Calculations on a free-standing (100) film of 6 cation layers cut from monoclinic (P21/c) ZrO2 (at -1.5% biaxial strain, bare) with HSE06 on r2SCAN+rVV10 geometries (remark: not checked against measurements) yield a surface energy (mean of both faces, relative to the equally strained crystal) of 1.67 J/m², an energy relative to the bulk monoclinic (P21/c) phase without strain of 484.4 meV per cation, an energy of the equally strained crystal that it was cut from relative to the bulk monoclinic (P21/c) phase without strain of 17.8 meV per cation and a magnitude of the difference between its faces' vacuum levels of 0.00 eV.
Calculations on a free-standing (111) film of 3 cation layers cut from monoclinic (P21/c) HfO2 (with 4 × (O replaced by 2 F) on each face per 49 Å² cell) with PBEsol on r2SCAN+rVV10 geometries (remark: not checked against measurements) yield a surface energy (mean of both faces, relative to the crystal and free HF and H2O at 0 K) of -0.64 J/m², an energy relative to the bulk monoclinic (P21/c) phase and free HF and H2O at 0 K of -321.9 meV per cation, an energy change from the bare film (per O replaced by 2 F, taking up HF and giving off H2O, negative if favorable) of -1.532 eV and a magnitude of the difference between its faces' vacuum levels of 0.00 eV.
With HSE06 on r2SCAN+rVV10 geometries, we obtain for a free-standing (100) slab of polar orthorhombic (Pca21) Hf0.5Zr0.5O2 with 6 cation layers ([001] polar axis, layer-by-layer Hf/Zr ordering, biaxial strain ε = -1.5%, adsorbate-free) (remark: not checked against measurements) a surface energy (mean of both faces, relative to the equally strained crystal) of 1.46 J/m², an energy relative to the bulk monoclinic (P21/c) phase without strain of 464.4 meV per cation, an energy of the equally strained crystal that it was cut from relative to the bulk monoclinic (P21/c) phase without strain of 88.5 meV per cation and a vacuum level at the polarization's positive face minus that at its negative face of -0.19 eV.